Calculations on the gas-phase dissociation Ta(GeH3)Cl4⁺ (rearranged) → TaCl4 + GeH3⁺ with ωB97M-V//ωB97X-D3(BJ) (remark: not checked against measurements) yield a fragmentation energy at 0 K of 1.61 eV.

Calculations on decomposition of adsorbed Al(CH3)Cl to adsorbed AlCl and adsorbed CH3 on the Rh(111) surface with harmonic transition-state theory on rev-vdW-DF2 (remark: this method missed its lab check on barriers) yield a log₁₀ of the forward rate constant kf (s⁻¹) at 200 °C of 10.6, a log₁₀ of the forward rate constant kf (s⁻¹) at 300 °C of 10.9, a log₁₀ of the forward rate constant kf (s⁻¹) at 400 °C of 11.1 and a 300 °C reverse rate constant per site at unit coverages, log10(k/s⁻¹) of 10.0.